Simulation summary

Crystal	Space group	System	Theory	Remark	Result	measured
cubic Co1 Sn2	Fm-3m, no. 225	-	HSE06	without LO-TO splitting	maximum zone-center phonon frequency (no LO-TO splitting) 195 cm-1	-
orthorhombic H1 Li1 S1	Ama2, no. 40	-	PET-OMAD-S (machine-learned potential)	-	frequency of the lowest Γ-point optical mode (negative values denote imaginary frequencies) 120.6 cm-1	-
monoclinic ordered AlTeCl0.5Br0.5	Cm, no. 8	-	AFQMC	-	E_coh 3.461 eV/atom	-
monoclinic ordered CuGaS0.5Te1.5	C2, no. 5	+2% biaxial strain in (001), no Poisson relaxation	DSH+SOC	-	theoretical minimum vertical band gap 1.433 eV	-
tetragonal In1 Nb1 Ta1	I4mm, no. 107	-	HSE06	-	density of states within about 0.2 eV of the Fermi energy 0.526 states/eV per atom; mean magnitude of the group velocity on the Fermi surface 5.092 10⁵ m/s	-
orthorhombic Al1 Ga1 Mg1 O4	Imma, no. 74	with the lattice vectors of MgInAlO4	DD-r2SCANH	-	theoretical energy gap 6.42 eV	-
V2WMo	Fm-3m	at 6 GPa	LDA	-	frequency of the lowest Γ-point optical mode (negative values denote imaginary frequencies) 206.1 cm-1	-
monoclinic ordered Mg0.25Cd0.25Hg0.25Zn0.25S	Pm, no. 6	-	MACE-MPA-0 (machine-learned potential)	-	cell volume per atom 24.1 Å^3/atom	-
TiSiO4	Cmmm	-	PBEsol	doubtful: two programs disagree under PBEsol	static ε_r 128.6	Ti0.5Si0.5O2 (alloy): static permittivity = 23 (sol-gel film calcined at 600 C, 0.5 kHz to 13 MHz, approximate)
rhombohedral Ba2 I6 Rb1 Tl1	R3, no. 146	-	vdW-DF2	-	E_f -1.84 eV/atom	-
rhombohedral ordered Ga0.6Al0.4P0.4Sb0.6	R3m, no. 160	+4.5% shear deformation between [11-20] and [1-100]	HISS	-	theoretical minimum vertical band gap 0.930 eV; energy difference ΔE with respect to the unstrained lattice 7.677 meV atom⁻¹; shear stress τ 2.192 GPa	-
Au2AgGa	P4/mmm	on the lattice of Pd2AgGa	r2SCAN	-	theoretical energy gap 0.00 eV	-
orthorhombic Cu1 La2 Pd1	Amm2, no. 38	-	PBEsol	-	compression modulus 61 GPa	-
tetragonal N1 Zr2	P42/mnm, no. 136	-	PBEsol	-	ρλ product along [001] 8.600 10⁻¹⁶ Ω m²	-
rhombohedral K1 Li1 Sb1 Tl1	R3m, no. 160	-	PET-OMat-S (machine-learned potential)	-	cell volume per atom 33.6 Å^3/atom	-
tetragonal Ga2 Ge1 Te1	I-42d, no. 122	(001)-plane biaxial strain: +1%	HSE06	-	theoretical minimum vertical band gap 0.909 eV; energy difference ΔE with respect to the unstrained lattice 1.484 meV atom⁻¹; mean in-plane normal stress in the tension-positive convention 0.873 GPa	-